Calculated properties

* hydroxylated monoclinic HfO2(-111) surface (2.3 terminal OH/nm², 2.3 bridging OH/nm²), surface Hf atom (bonded to 6 O, and to O of the adsorbate; 1.9 Å below the adsorbate-free surface's top heavy atom) beside the adsorbed product of the step O-Ta(NMe2)4* + H2O → O-Ta(NMe2)3(OH)* + HNMe2 (earlier: Ta(NMe2)5 binds at O-H and loses NMe2 as HNMe2), at a coverage of 0.76/nm²: PBEsol ΔSCF on r²SCAN+rVV10 geometries (remark: its lab check passed, but had no case like this; its calibration, in a metal, may not carry over; the product may have lower forms; less sure for a transition metal in a compound) BE(Hf 4f7/2) relative to E_vac of the surface prior to adsorption (single-line experimental calibration) 20.95 eV